Sb3O4F (space group P21/c)
functional: r2SCAN meta-GGA
one-dimensional r.m.s. amplitude of vibration of antimony atoms at 298 K: 0.125 Å
one-dimensional r.m.s. amplitude of vibration of oxygen atoms at 298 K: 0.139 Å
one-dimensional r.m.s. amplitude of vibration of fluorine atoms at 298 K: 0.166 Å

monoclinic RuSbO₄ (space group P2₁/c)
functional: r2SCAN meta-GGA
one-dimensional r.m.s. amplitude of vibration of ruthenium atoms at 298 K: 0.048 Å
one-dimensional r.m.s. amplitude of vibration of antimony atoms at 298 K: 0.049 Å
one-dimensional r.m.s. amplitude of vibration of oxygen atoms at 298 K: 0.072 Å

tetragonal ordered CdTe₀.₅Se₀.₅ (space group I-42d)
functional: r²SCAN+rVV10
one-dimensional r.m.s. amplitude of vibration of cadmium atoms at 298 K: 0.154 Å
one-dimensional r.m.s. amplitude of vibration of tellurium atoms at 298 K: 0.133 Å
one-dimensional r.m.s. amplitude of vibration of selenium atoms at 298 K: 0.131 Å

cubic Dy₂CdTe₄ (space group Fd-3m)
functional: r²SCAN+rVV10
one-dimensional r.m.s. amplitude of vibration of dysprosium atoms at 298 K: 0.124 Å
one-dimensional r.m.s. amplitude of vibration of cadmium atoms at 298 K: 0.132 Å
one-dimensional r.m.s. amplitude of vibration of tellurium atoms at 298 K: 0.121 Å

AgCuFe2O4 (space group P-6m2)
functional: r²SCAN+U
one-dimensional r.m.s. amplitude of vibration of silver atoms at 298 K: 0.094 Å
one-dimensional r.m.s. amplitude of vibration of copper atoms at 298 K: 0.112 Å
one-dimensional r.m.s. amplitude of vibration of iron atoms at 298 K: 0.073 Å
one-dimensional r.m.s. amplitude of vibration of oxygen atoms at 298 K: 0.076 Å

monoclinic AlTaO₄ (space group C2/m)
functional: r2SCAN meta-GGA
one-dimensional r.m.s. amplitude of vibration of aluminum atoms at 298 K: 0.060 Å
one-dimensional r.m.s. amplitude of vibration of tantalum atoms at 298 K: 0.050 Å
one-dimensional r.m.s. amplitude of vibration of oxygen atoms at 298 K: 0.074 Å

cubic Ba₂CoMoO₆ (space group Fm-3m)
functional: r²SCAN+U
one-dimensional r.m.s. amplitude of vibration of barium atoms at 298 K: 0.077 Å
one-dimensional r.m.s. amplitude of vibration of cobalt atoms at 298 K: 0.070 Å
one-dimensional r.m.s. amplitude of vibration of molybdenum atoms at 298 K: 0.058 Å
one-dimensional r.m.s. amplitude of vibration of oxygen atoms at 298 K: 0.085 Å

Tm(OH)2Cl (space group Pnma)
functional: r²SCAN+rVV10
one-dimensional r.m.s. amplitude of vibration of thulium atoms at 298 K: 0.075 Å
one-dimensional r.m.s. amplitude of vibration of oxygen atoms at 298 K: 0.085 Å
one-dimensional r.m.s. amplitude of vibration of hydrogen atoms at 298 K: 0.156 Å
one-dimensional r.m.s. amplitude of vibration of chlorine atoms at 298 K: 0.101 Å

SrGeO3 (space group P212121)
functional: r2SCAN meta-GGA
one-dimensional r.m.s. amplitude of vibration of strontium atoms at 298 K: 0.100 Å
one-dimensional r.m.s. amplitude of vibration of germanium atoms at 298 K: 0.084 Å
one-dimensional r.m.s. amplitude of vibration of oxygen atoms at 298 K: 0.108 Å

BaLaCuS3 (space group Pnma)
functional: r²SCAN+rVV10
one-dimensional r.m.s. amplitude of vibration of barium atoms at 298 K: 0.098 Å
one-dimensional r.m.s. amplitude of vibration of lanthanum atoms at 298 K: 0.087 Å
one-dimensional r.m.s. amplitude of vibration of copper atoms at 298 K: 0.120 Å
one-dimensional r.m.s. amplitude of vibration of sulfur atoms at 298 K: 0.093 Å

monoclinic Ca₂ZrSi₄O₁₂ (space group P2₁/m)
functional: r2SCAN meta-GGA
one-dimensional r.m.s. amplitude of vibration of calcium atoms at 298 K: 0.093 Å
one-dimensional r.m.s. amplitude of vibration of zirconium atoms at 298 K: 0.067 Å
one-dimensional r.m.s. amplitude of vibration of silicon atoms at 298 K: 0.070 Å
one-dimensional r.m.s. amplitude of vibration of oxygen atoms at 298 K: 0.104 Å

Lu2WO6 (space group P2/c)
functional: r2SCAN meta-GGA
one-dimensional r.m.s. amplitude of vibration of lutetium atoms at 298 K: 0.063 Å
one-dimensional r.m.s. amplitude of vibration of tungsten atoms at 298 K: 0.053 Å
one-dimensional r.m.s. amplitude of vibration of oxygen atoms at 298 K: 0.074 Å